Simulation summary

Calculations on a sheet of BN [P-6m2] (2 layers) with rev-vdW-DF2 yield an average nearest-neighbor distance ⟨dNN⟩ of 1.450 Å, a thickness between the outermost atoms of 3.300 Å and a mean interlayer spacing ⟨d⟩ of 3.300 Å.
With DFT-PBEsol, we obtain for the (11-20) face of SnHgN2 [R3m, rhombohedral] (5.4 Å slab) an average nearest-neighbor distance ⟨dNN⟩ of 2.027 Å, a slab thickness between the outermost nuclei of 3.988 Å and a smallest interatomic separation of 1.972 Å.
With DFT-PBE, we obtain for the (110) surface of zinc-blende GaAs [F-43m] (10.2 Å film) an average nearest-neighbor distance ⟨dNN⟩ of 2.482 Å, a slab thickness between the outermost nuclei of 8.626 Å and a smallest interatomic separation of 2.463 Å.
With r2SCAN+D3(BJ), we obtain for a nanosheet of PAsO4 [Pnma, orthorhombic] (number of layers: 1) an average nearest-neighbor distance ⟨dNN⟩ of 1.575 Å, a thickness between the outermost atoms of 4.987 Å, a cell length a of 5.073 Å and a b of 7.245 Å.
Calculations on the (1 1 0) face of L10 GaMn [P4/mmm, tetragonal] (15.3 Å slab) with DFT-PBE yield an average nearest-neighbor distance ⟨dNN⟩ of 2.632 Å, a slab thickness between the outermost nuclei of 13.84 Å and a smallest interatomic separation of 2.606 Å.
With rev-vdW-DF2, we obtain for a sheet of 3R-MoTe2 [R3m] (3 layers) an average nearest-neighbor distance ⟨dNN⟩ of 2.737 Å, a thickness between the outermost atoms of 17.71 Å and a mean interlayer spacing ⟨d⟩ of 7.044 Å.
Calculations on the (1 0 0) face of AlCuAg [I4mm, tetragonal] (4.7 Å slab) with DFT-PBE yield an average nearest-neighbor distance ⟨dNN⟩ of 2.594 Å, a slab thickness between the outermost nuclei of 3.361 Å and a smallest interatomic separation of 2.501 Å.
With DFT-PBEsol, we obtain for the (11-20) surface of Ti2CN [R-3m] (7.5 Å film) an average nearest-neighbor distance ⟨dNN⟩ of 2.043 Å, a slab thickness between the outermost nuclei of 6.067 Å and a smallest interatomic separation of 1.982 Å.
Calculations on the (11-20) face of In2TlP3 [P3m1, trigonal] (6.3 Å slab) with DFT-PBEsol yield an average nearest-neighbor distance ⟨dNN⟩ of 2.537 Å, a slab thickness between the outermost nuclei of 4.750 Å and a smallest interatomic separation of 2.510 Å.
With DFT-r2SCAN, we obtain for the (0 1 0) face of Ta3CN2 [Amm2, orthorhombic] (9.0 Å slab) an average nearest-neighbor distance ⟨dNN⟩ of 2.037 Å, a slab thickness between the outermost nuclei of 8.124 Å and a smallest interatomic separation of 1.958 Å.
With DFT-PBE, we obtain for the (1 0 0) face of ReNbSi4 [C2/m, monoclinic] (15.9 Å slab) an average nearest-neighbor distance ⟨dNN⟩ of 2.549 Å, a slab thickness between the outermost nuclei of 14.83 Å and a smallest interatomic separation of 2.407 Å.
Calculations on the (100) surface of AgSi4 [Fmmm] (4.9 Å film) with DFT-PBEsol yield an average nearest-neighbor distance ⟨dNN⟩ of 2.426 Å, a slab thickness between the outermost nuclei of 2.964 Å and a smallest interatomic separation of 2.397 Å.